DFT results

A neutral O interstitial in Hf4C3N in Pm-3m (32-atom cell) was studied in SCAN, where its N(E) within ~0.4 eV of E_F equals 0.157 states/eV per atom. Within DFT (PBE), Pd substituting for Pt in Pt in Fm-3m (1 in 27) is found to have a ΔE_sub of -0.10 eV. Within PET-OMat-S+D3(BJ) (machine-learned potential), ordered GaSe₀.₅S₀.₅ in No. 8 is found to have an average volume per atom of 23.0 Å3/atom. Within DFT (PBEsol), fcc Ag is found to have a N(E) within ~0.4 eV of E_F of 0.277 states/eV per atom, an intraband plasma frequency ω_p (isotropic average) of 9.226 eV and a direction-averaged ρλ of 8.323 10⁻¹⁶ Ω m². In experiments on it, the plasma energy is 9.2 eV (Drude fit with constant interband permittivity).